DFT results

r²SCAN gives Zn at the coincidence interface of Mo(110) with Si-terminated 3C-SiC(111) (one solute atom per 0.84 nm², matched at 6:5 surface cells, rotated by 19.5°, SiC strained by 2.3% and 0.2%) (remark: not checked against measurements; an idealized interface, with no sites tried inside the SiC; includes a transfer of charge that parted faces wouldn't have) an E_seg,FS (solute, bulk Mo substitutional site to SiC fracture surface, negative if bound) of -1.12 eV. r²SCAN gives Ar at the Σ19 (116)[1-10] symmetric tilt grain boundary in bcc Mo (solute concentration at the boundary of 1 atom/0.61 nm²) (remark: not checked against measurements) a surface binding energy of the solute relative to a substitutional site in bulk Mo, negative for binding, at the most stable site on either fracture surface of -8.60 eV. r²SCAN gives Pd segregant at the coincidence interface between Mo(110) and β-Si3N4(0001) (Γ = 1/1.05 atoms/nm², 15:2 interface supercell, twisted by 19.5°, Si3N4 lattice strained 3.6% and 1.5%) (remark: not checked against measurements; an idealized interface, with no sites tried inside the Si3N4; the fracture surfaces are metastable; the parted face has a broken bond, near which the guest sits; includes a transfer of charge that parted faces wouldn't have) an E_seg,FS (solute, bulk Mo substitutional site to Si3N4 fracture surface, negative if bound) of -1.35 eV. r²SCAN gives platinum at the coincidence-lattice interface of molybdenum (110) with the titanium-terminated (111) face of TiN (Γ = 1/0.98 atoms/nm², 14:13 interface supercell, twisted by 0.8°, TiN lattice strained 0.2% and -2.7%) (remark: not checked against measurements; an idealized interface, with no sites tried inside the TiN) an E_seg,FS (solute, bulk Mo substitutional site to TiN fracture surface, negative if bound) of -1.45 eV. r²SCAN predicts that Co at the coincidence interface of Mo(110) with N-terminated WC-type TaN(0001) (one solute atom per 1.05 nm², matched at 15:14 surface cells, rotated by 0.4°, TaN strained by 1.4% and -0.7%) (remark: not checked against measurements; an idealized interface, with no sites tried inside the TaN; the fracture surfaces are metastable) has an E_seg,FS (solute, bulk Mo substitutional site to TaN fracture surface, negative if bound) of -0.88 eV.